Formula & Case & Theory & Hf-O Wiberg bond order (bond to the leaving group) & Intrinsic atomic orbital charge on the central Hf [e] & Intrinsic atomic orbital charge on the leaving O [e] \\
\hline
second intermediate in the aqueous cleavage of the Hf-O bond of HfF₃-OHf(OH)₃ (a cluster model of HfO₂) by H₂O₂ (keeping its O-O bond) & 3 further explicit waters, etchant at 1 mol/L, a path on which the metal first binds the new group; at this point: with the bond whole and a new group other than water on the metal & ωB97M-V/SMD//B3LYP-D4 & 0.46 & 1.80 & -0.82 \\